DFT results

* Sr8ON4 (F-43m): r²SCAN+rVV10 modulus of rigidity (G) 18 GPa, elastic modulus 49 GPa
* BiCdO2Br (P21/m): r²SCAN+D4 magnetic moment per atom 0.0 μB/atom
* PbPtCl4 (Cmc21): HSE06 computed smallest direct band-gap energy Eg,dir 3.12 eV, computed fundamental gap including spin–orbit effects 2.68 eV, theoretical density 5.01 g cm⁻³, decomposition energy (negative if stable) 26 meV/atom
* Sr5NiBi2 (Pbam): r²SCAN+rVV10 maximum atomic magnetic moment μ_max 0.20 Bohr magnetons, saturation magnetic polarisation Js 0.00 T, magnitude of the spin polarization at the Fermi level 0.00 %, energy of the lowest non-ferromagnetic order relative to the ferromagnetic state -13 meV per magnetic atom
* Chevrel phase CdMo6S8: r²SCAN theoretical density 5.65 g cm⁻³, decomposition energy (negative if stable) 4 meV/atom, cohesive energy 4.69 eV atom⁻¹, Fermi-level density of states 0.61 per eV per atom
* Li3Zn4NbSe4S4 (P-4), (001) face: r²SCAN surface energy per unit area 0.5 J/m2
* HgGaS2Cl (Pnnm), (010) face: r²SCAN+rVV10 E_vac − E_CBM (semilocal DFT) 5.57 eV, ionisation potential from a semi-local functional 7.16 eV
* Ge3As2Te6 (R-3m): vdW-DF3-opt2 heat of formation -0.1 eV atom⁻¹
* FeTi6N4 (Cmcm): r²SCAN theoretical density 5.56 g cm⁻³, decomposition energy (negative if stable) 44 meV/atom, cohesive energy 6.21 eV atom⁻¹, Fermi-level density of states 0.44 per eV per atom
* Pd5Ge3 (C2/c), (131) surface: r²SCAN work function 4.8 eV
* C40 WAl2, (11-20) face: r²SCAN (remark: perhaps lowered by a distortion) surface energy per unit area 1.8 J/m2
* GaAlO3 (R3c): r²SCAN theoretical density 5.32 g cm⁻³, decomposition energy (negative if stable) 15 meV/atom, cohesive energy 5.67 eV atom⁻¹
* Nd2NiO4 (Immm): r²SCAN+U theoretical density 7.07 g cm⁻³, decomposition energy (negative if stable) 92 meV/atom
* Pb8Bi9Te9 (C2/m): rev-vdW-DF2 magnetic moment per atom 0.0 μB/atom
* NaB3C2N2 (P-6), (0001) face: r²SCAN ionization potential 2.7 eV
* CdBe3Te4 (I-42m): r²SCAN+rVV10 atomic volume 25 A^3/atom